Computed values

crystal	space group	case	theory	remark	result
ZrTi3O8	Cmmm	+3% shear strain between [100] and [010]	GGA-PBE	-	harmonic mean of the directional hole effective masses 2.933 m₀
half-Heusler TiPtGe	F-43m	-0.8% biaxial strain in the (001) plane	WC	-	harmonic mean of the directional hole effective masses 0.646 m₀
tetragonal CdAlGaS4	I-4, tetragonal	-	GGA-PBE	-	harmonic mean of the directional hole effective masses 0.523 m₀
tetragonal MgZnSi2As4	I-4, tetragonal	-	PW91	-	harmonic mean of the directional hole effective masses 0.181 m₀
beta-Si3N4	-	+2.4% uniaxial strain along [1-100], other dimensions held	GFN1-xTB (tight binding)	-	harmonic mean of the directional hole effective masses 1.761 m₀; E(ε) − E(0) 6.439 meV/atom; axial stress under uniaxial loading (tensile positive) 7.510 GPa
tetragonal Ba2PbSn3O9	P4/mmm, tetragonal	at 7.5 GPa	r²SCAN	doubtful	harmonic mean of the directional hole effective masses 1.437 m₀
cubic K2SeBr6	Fm-3m, cubic	+2% uniaxial strain along [111], other dimensions held	PBE+D3	doubtful	harmonic mean of the directional hole effective masses 1.093 m₀
trigonal Na2PdC2	P-3m1, trigonal	-	BLYP	-	harmonic mean of the directional hole effective masses 0.865 m₀